Computed values

crystal, system, theory, remark, conduction-band offset from the electrode Fermi level (P away from the interface) [eV], Schottky barrier for electrons ΦBn (P toward the contact) [eV], φBp at the interface where P points from the electrode into the film [eV], depth of the valence-band maximum below the electrode Fermi level (P toward the interface) [eV]
a shorted capacitor of wurtzite ZnO (0001) between C-ended TiC(111) electrodes, "8 cation planes thick, rock-salt TiC strained to fit the film, abrupt single-domain model", PBEsol with a finer k-mesh on r²SCAN+rVV10 geometries, "the same calculation in HSE06 missed its lab check; the electrode is strained by up to 5.7%; an electrode reconstructed; sensitive to the k-mesh; a band edge is near the Fermi level in r2SCAN+rVV10, so carriers may spill into the film", -1.37, -0.33, 2.08, 1.04
Cr(001)/wz-AlN(0001)/Cr(001) heterostructure under short-circuit conditions, "single-domain slab with 8 cation planes, bcc chromium strained to fit it, atomically abrupt interfaces", RPBE on r²SCAN+rVV10 geometries, the same calculation in HSE06 missed its lab check; sensitive to spin, 1.99, 2.02, 2.35, 2.32
Pca2_1 Hf0.5Zr0.5O2(111) ferroelectric capacitor with Rh(111) electrodes under short-circuit boundary conditions, "monodomain ordered-alloy ferroelectric 10 cation layers thick, fcc Rh constrained to its in-plane lattice, abrupt interfaces, polarization with respect to Fm-3m fluorite", TASK on r²SCAN+rVV10 geometries, the same calculation in HSE06 missed its lab check, 2.47, 2.58, 2.86, 2.75
a shorted capacitor of polar (Pca21) HfO2 (111) between Ru(0001) electrodes, "6 cation planes thick, hcp Ru strained to fit the film, abrupt single-domain model, polarization counted from cubic fluorite, with 1/2 O removed and 1/2 N added for each outermost cation at its top interface, polarized toward the top interface", PBEsol on r²SCAN+rVV10 geometries, the same calculation in HSE06 missed its lab check, 1.76, 1.66, 2.59, 2.69
(001)-oriented ferroelectric KNbO3 film (P4mm) sandwiched between short-circuited TiN(001) electrodes, "16 cation planes thick, ending in NbO2 below and KO above, rock-salt TiN strained to fit the film, started as one domain, polarized toward the top interface, polarity named as it started", PBEsol on r²SCAN+rVV10 geometries, "the same calculation in HSE06 missed its lab check; the electrode is strained by up to 6.0%; the film split into two opposed domains, so its polarization and field are only means; carriers spilled into the film in r2SCAN+rVV10, so barriers and fields reflect a pinned band edge, not the interface; rough, as the potential in the film isn't linear", -0.34, -0.65, 1.83, 2.14
short-circuited TaN(111)/Pca2_1-Hf0.5Zr0.5O2(001)/TaN(111) heterostructure with each electrode terminated by its Ta plane, "8 cation planes thick, ordered alloy, rock-salt TaN strained to fit the film, abrupt single-domain model, polarization counted from cubic fluorite, with 1 O added for each outermost cation at its top interface, polarized toward the top interface", RPBE on r²SCAN+rVV10 geometries, the same calculation in HSE06 missed its lab check; an electrode reconstructed, 0.89, 0.63, 3.28, 3.54
"shorted Ga0.67Sc0.33N thin-film capacitor (wurtzite structure, (0001) orientation) with TiB2(0001) electrodes terminated by titanium", "N = 8 cation planes, zigzag-chain ordering of the minority cation, TiB2 (AlB2 type) strained to the film, monodomain", PBEsol with a finer k-mesh on r²SCAN+rVV10 geometries, "the same calculation in HSE06 missed its lab check; the electrode is strained by up to 5.3%; an interface reacted; rough, as the potential in the film isn't linear", 0.66, 1.04, 2.33, 1.96
short-circuited TiN(111)/Pca2_1-ZrO2(001)/TiN(111) heterostructure with each electrode terminated by its Ti plane, "8 cation planes thick, rock-salt TiN strained to fit the film, abrupt single-domain model, polarization counted from cubic fluorite, with 1/2 H added for each outermost cation at its top interface, polarized toward the top interface", RPBE on r²SCAN+rVV10 geometries, the same calculation in HSE06 missed its lab check, 0.80, 0.55, 3.16, 3.40
short-circuited capacitor of tetragonal P4mm KNbO3(001) with Ru-terminated RuAl(001) electrodes, "16 cation layers, NbO2 below, KO above, CsCl-type RuAl lattice-matched to the film, abrupt interfaces, monodomain, polarization oriented away from the top interface", PBEsol with a finer k-mesh on r²SCAN+rVV10 geometries, "the same calculation in HSE06 missed its lab check; the electrode is strained by up to 5.8%; sensitive to the k-mesh; carriers spilled into the film in r2SCAN+rVV10, so barriers and fields reflect a pinned band edge, not the interface", 0.08, -0.25, 1.47, 1.80
a shorted capacitor of polar (Pca21) Hf0.5Zr0.5O2 (111) between Ir(111) electrodes, "6 cation planes thick, ordered alloy, fcc Ir strained to fit the film, abrupt single-domain model, polarization counted from cubic fluorite, with 1/2 O removed for each outermost cation at its top interface, polarized toward the top interface", r²SCAN+rVV10, the same calculation in HSE06 missed its lab check, 2.07, 1.97, 2.50, 2.61
a shorted capacitor of polar (Pca21) ZrO2 (001) between W(110) electrodes, "8 cation planes thick, bcc W strained to fit the film, abrupt single-domain model, polarization counted from cubic fluorite, with 1/2 O added for each outermost cation at its top interface, polarized toward the top interface", r²SCAN+rVV10, the same calculation in HSE06 missed its lab check, 1.53, 1.26, 2.89, 3.17
short-circuited HfN(111)/Zn0.67Mg0.33O(0001)/HfN(111) capacitor with a wurtzite film and Hf-terminated electrodes, "8 cation planes across the film, ordered cation sublattice with zigzag chains of the minority species, film's in-plane lattice imposed on NaCl-type HfN, no domain walls", HSE06 band edges on the r²SCAN+rVV10 line-up, "this method missed its lab check; an interface reacted; carriers spilled into the film in r2SCAN+rVV10, so barriers and fields reflect a pinned band edge, not the interface", 0.26, -0.63, 3.21, 4.09